orthorhombic Hf<sub>0.5</sub>Zr<sub>0.5</sub>O<sub>2</sub> sandwiched between two TiN(111) electrodes with 5.6 extra O/nm², O atom (bonded to 2 Hf at 2.02 to 2.15 Å and 1 Zr at 2.03 Å; 3.1 Å from the defect's centre; 4.2 Å into the orthorhombic Hf0.5Zr0.5O2 from the electrode's outer plane that the polarization points away from) at Si on Zr's site (3.2 Å into the orthorhombic Hf0.5Zr0.5O2 from the electrode's outer plane that the polarization points away from) in a stack / r2SCAN ΔSCF (remark: atoms' shifts narrowly missed their lab check; one small model of the interface; the oxide has a head-to-head domain wall) / change in the same atom's O 1s binding energy on introducing the defect: -0.55 eV
polar orthorhombic (Pca21) Hf<sub>0.5</sub>Zr<sub>0.5</sub>O<sub>2</sub> with Tm on 12.5% of the cation sites and compensating vacancies on 3.12% of the O sites, stress-free, Hf<sub>14</sub>Zr<sub>14</sub>Tm<sub>4</sub>O<sub>62</sub> SQS supercell, one configuration / DFT-LDA (remark: not checked against measurements) / average high-frequency dielectric constant ε<sub>∞</sub>: 5.16
a-InZnO (In:Zn = 5:1), O atom (bonded to 3 In; 3.80 Å from the defect) at interstitial H (charge +1; as a hydroxyl; nearest metals In at 2.6 Å, In at 2.7 Å, In at 2.8 Å, In at 2.9 Å and In at 3.0 Å) / r²SCAN (remark: such values missed their lab check; a learned potential made the glass) / ¹⁷O C_Q: 4.67 MHz / electric-field-gradient (EFG) asymmetry η: 0.26
4H-SiC (space group P63mc), interstitial Mo, 4H polytype, charge +1, spin 1/2, about C3v symmetry, nucleus: C with 4 Si at 1.88 to 1.99 Å and 1 Mo at 2.31 Å, 2.31 Å from the atom with the most spin, mean of 3 alike / r2SCAN on HSE06 geometries / spin density integrated over the atom's Voronoi cell: 0.006 electrons
amorphous As<sub>2</sub>Se<sub>3</sub> network, reaction As-As + HCl → As-Cl + H-As of one molecule with one As-As bond, lowest-lying among such bonds considered / r2SCAN on r2SCAN+rVV10 geometries (remark: barely checked against measurements; a learned potential made the glass; probably about 0.2 eV too low, to judge by coupled cluster on molecules; a higher saddle may lie on the way) / ΔE‡ (relative to the separated gas molecule and glass): 0.83 eV
amorphous InGaZnO_x (In/Ga/Zn molar ratio 1/3/2), Zn atom (bonded to 4 O; 3.81 Å from the defect) (the lower in coupling of 2 such) at an O vacancy (charge 0; the missing O was bonded to 2 Ga and 1 Zn; nearest metals Ga at 1.5 Å, Ga at 1.6 Å, Zn at 1.9 Å, Ga at 3.5 Å and Zn at 3.5 Å) / r²SCAN (remark: such values missed their lab check; a learned potential made the glass) / ⁶⁷Zn NQCC (C_Q): -26.8 MHz / electric-field-gradient (EFG) asymmetry η: 0.57
CH<sub>3</sub>CHCHC(a) → CH<sub>3</sub>CCHC(a) + H(a) on the Al-terminated (10-11) face of Ni<sub>2</sub>Al<sub>3</sub> / optB88-vdW//rev-vdW-DF2 (remark: the same calculation in rev-vdW-DF2 missed its lab check) / activation barrier relative to the adsorbed reactant: 1.00 eV
homogeneous gas-phase step Al(N(CH<sub>3</sub>)<sub>2</sub>)3 + Br ⟶ HBr + Al(CH<sub>3</sub>NCH<sub>2</sub>)(N(CH<sub>3</sub>)<sub>2</sub>)2 / ωB97X-D3(BJ) / Hirshfeld stockholder charge on the first product's aluminum atom: 0.59 e / Br-H bond length in the second product (bond formed by the reaction): 1.42 Å / Mayer bond order of the new Br-H bond in the second product: 0.99 / Hirshfeld charge on Br in the second product: -0.10 e
chlorinated rutile TiO2(110), with 2.6 terminal Cl and 2.6 bridging Cl per nm², F atom (bonded to Ti of the surface) of reacted F2 (split into 2 × F (on Ti)), adsorbate coverage of 0.87 per nm² / r2SCAN ΔSCF on r2SCAN+rVV10 geometries (remark: its lab check passed, but had no case like this; other products may be lower) / BE(F 1s) relative to E<sub>vac</sub> of the surface prior to adsorption (single-line experimental calibration): 690.44 eV
Si, complex of substitutional Zn and the Co interstitial, charge -1, spin 1, about C3v symmetry, nucleus: Si with 4 Si at 2.34 to 2.39 Å and 1 Co at 2.48 Å, 2.48 Å from the atom with the most spin, mean of 3 alike / DD-PBE0 on HSE06 geometries (remark: the isotropic part lacks core polarization) / ²⁹Si isotropic hyperfine coupling constant: -3.45 MHz / ²⁹Si anisotropic HFCC A<sub>aniso</sub> (A∥ = A<sub>iso</sub> + 2A_aniso): -0.75 MHz
hydroxylated (0001)-oriented α-Al<sub>2</sub>O<sub>3</sub> slab with 5.1 singly coordinated and 5.1 bridging OH groups per nm², N atom (bonded to 2 C, and to Al of the surface) of intact adsorbed pyridine, adsorbate coverage of 0.73 per nm² / HSE06 ΔSCF on r2SCAN+rVV10 geometries (remark: a bond of the surface opens) / BE(N 1s) relative to E<sub>vac</sub> of the surface prior to adsorption (single-line experimental calibration): 406.34 eV
InP, Sn interstitial, at the energy minimum of the migration path / r²SCAN (remark: a rival form or path lies close; this method missed its lab check) / defect relaxation volume for q = 0: 35.8 Å3
polar orthorhombic (Pca21) Hf0.5Zr0.5O2 with Ge on 3.12% of the cation sites and Ti on 3.12% of the cation sites, stress-free, one quasi-random Hf15Zr15GeTiO64 cell, uniform polarization reversal through the tetragonal structure / DFT-LDA (remark: the same calculation in r2SCAN+rVV10 missed its lab check; real films switch at far lower fields) / E<sub>c</sub>,int from the path's maximum slope, forward direction: 10.8 MV/cm / intrinsic coercive field from the maximum slope of the switching path, backward: 12.1 MV/cm
gaseous SnH(NMe2), name: (dimethylamido)hydridotin / binary-encounter-Bethe (BEB) theory on G0W0 levels//ωB97X-D3(BJ) (remark: not checked against measurements) / total electron-impact ionization cross section at 70 eV: 13.7 Å² / total electron-impact ionization cross section at 100 eV: 12.9 Å² / total electron-impact ionization cross section at 200 eV: 9.83 Å² / total electron-impact ionization cross section at 500 eV: 5.59 Å² / total electron-impact ionization cross section at 1000 eV: 3.34 Å²
V_N near the Al<sub>2</sub>SiO<sub>5</sub>/GaN(0001) interface, GaN (000-1) N-face against Al<sub>2</sub>SiO<sub>5</sub>, interface 2, 6.2 Å into GaN, site bonded to 4 Ga / HSE (remark: one site in one model; a metastable level; this method missed its lab check) / E<sub>T</sub>,vert(+2→+1) − E<sub>V</sub>(GaN): 1.32 eV / E(q = +1, geometry of q = +2) − E(q = +1, relaxed geometry): 0.97 eV / E<sub>T</sub>,vert(+1→+2) − E<sub>V</sub>(GaN): -0.48 eV / E(q = +2, geometry of q = +1) − E(q = +2, relaxed geometry): 0.83 eV / ΔQ (+2/+1): 3.9 amu^½ Å
gas-phase ligand exchange via proton transfer MoF<sub>5</sub> + HN(CH<sub>3</sub>)<sub>2</sub> → Mo(N(CH<sub>3</sub>)<sub>2</sub>)F<sub>4</sub> + HF / ωB97M-V//ωB97X-D3(BJ) / Eckart tunneling correction factor for the highest transition state at 100 °C: 1 / Eckart tunneling correction factor for the highest transition state at 200 °C: 1 / Eckart tunneling correction factor for the highest transition state at 300 °C: 1 / Eckart tunneling correction factor for the highest transition state at 400 °C: 1
α-cristobalite SiO<sub>2</sub>(101) slab bearing 4.9 NH<sub>2</sub> per square nanometer of surface, band of the C-C stretch of CH3 bonded to C (mixed with the N-C stretch of CH2 bonded to C and N; the lower in wavenumber of 2 such; 2 modes per cell) at the reacting site after the step N-H* + Hf(NEtMe)4 → N-Hf(NEtMe)3* + HNEtMe, slab model with a cell area of 1.6 nm² / r2SCAN+rVV10 (remark: such values missed their lab check in r2SCAN+rVV10; one of several forms of this termination; the product may have lower forms) / intensity-weighted band center in the harmonic approximation: 883 cm⁻¹ / harmonic wavenumber after deuteration (H → D): 732 cm⁻¹
amorphous In-Ga oxide (In:Ga = 2:1), O atom (neighbours Ga at 1.87 Å (which has 4 O), Ga at 1.88 Å (4 O), In at 2.15 Å (5 O); 1.97 Å from the defect) at an O vacancy (charge 0; the missing O was bonded to 3 In and 1 Ga; nearest metals In at 1.7 Å, In at 2.0 Å, Ga at 2.2 Å, In at 2.7 Å and Ga at 3.3 Å), 1 eV broadening, energy scale calibrated to ZnO's measured peak / r2SCAN with half a core hole (remark: such values missed their lab check; a learned potential made the glass; includes a lasting rearrangement of the glass) / oxygen K-edge photoabsorption onset (defined by σ reaching 0.25 Mb): 532.55 eV / intensity-weighted mean energy of the O K-edge absorption (528–548 eV): 539.02 eV / location of the 1st of 4 maxima in the O K-edge absorption cross-section: 534.8 eV / O K-edge NEXAFS peak energy (2nd peak out of 4): 535.9 eV / position of the 3rd of 4 oxygen K-edge X-ray absorption peaks: 538.0 eV / energy position of peak 4 of 4 in the O K-edge X-ray absorption near-edge structure: 540.3 eV
HCHO* → CH<sub>2</sub>* + O* on Ru(0001) with 1.3 2,4-dimethylpentadienyl ligands per nm² preadsorbed, 1.59 nm² cell, dmpd: 2,4-dimethylpentadienyl / r2SCAN+rVV10//rev-vdW-DF2 (remark: not checked against measurements) / reaction energy for separately adsorbed reactants and products: -1.16 eV
interstitial sulfur just below the titanium (0001) surface, S areal density 1.9 nm⁻², energetically preferred site in the top 2.15 Å of the solid / rev-vdW-DF2 (remark: magnetic, but relaxed without spin) / S local vibrational mode (LVM) frequency, lowest of three, host frozen: 291 cm⁻¹ / middle of the three vibrational frequencies of S (host atoms fixed): 326 cm⁻¹ / S local vibrational mode (LVM) frequency, highest of three, host frozen: 376 cm⁻¹
a-InZnO (In:Zn = 2:1), Zn atom (bonded to 4 O; 3.62 Å from the defect) at an O vacancy (charge +2; the missing O was bonded to 3 In; nearest metals In at 2.0 Å, In at 2.3 Å, Zn at 3.3 Å, In at 3.3 Å and In at 3.6 Å) / r²SCAN (remark: not checked against measurements; a learned potential made the glass; the structure isn't a minimum in HSE06; includes a lasting rearrangement of the glass; without the cell's charged background, about 0.2 eV higher per unit of positive charge; with the core hole its sign may differ) / initial-state Zn 1s core-level binding energy shift relative to the Zn average in the defect-free film: -0.01 eV / Zn 1s BE shift (initial state only, same atom, defective minus pristine): -0.32 eV
reaction Ni(Me-amd)2(g) + 15 O3(g) → Ni(s) + 4 CO2(g) + 4 HCN(g) + 15 O2(g) + 7 H2O(g), Me-amd: N,N'-dimethylacetamidinate / r2SCAN+rVV10//rev-vdW-DF2 (remark: this method missed its lab check, putting depositions too far uphill) / reaction energy (electronic): -52.39 eV / Gibbs free energy of reaction at 200 °C and 1 bar partial pressure of each gas: -62.41 eV / Gibbs free energy of reaction at 300 °C and 1 bar partial pressure of each gas: -64.46 eV / Gibbs free energy of reaction at 400 °C and 1 bar partial pressure of each gas: -66.47 eV
a regular Al-O bond near the interface of Al2O3 on As-terminated In0.5Ga0.5As(001), 1.0 Å into the amorphous Al2O3 from interface 1, the upper As-terminated (001) face of In0.5Ga0.5As against Al2O3, total charge 0, reaction: Al-O + HCl → Al-Cl + H-O / r²SCAN (remark: one path at one site in one model; the bonds that change differ from those named; an end point may not be fully relaxed; not checked against measurements) / E<sub>FS</sub> − E(site⁰) − E(HCl, gas): 0.06 eV
N_2O≡Si• dangling bond with added S, near the Si<sub>4</sub>O<sub>5</sub>N<sub>2</sub>/Si(001) interface, a-Si<sub>4</sub>O<sub>5</sub>N<sub>2</sub> side of interface 1, d = 1.9 Å / HSE (remark: one site in one model; the site was built around H, so may be tight; a lower structure may be missing; not checked against measurements) / passivation reaction energy (negative if exothermic) exchanging atoms with orthorhombic S8 (Fermi level at mid-gap of Si): -0.10 eV / reaction energy of passivation by H<sub>2</sub>S with H<sub>2</sub> released (negative if exothermic), E<sub>F</sub> at mid-gap of Si: 0.33 eV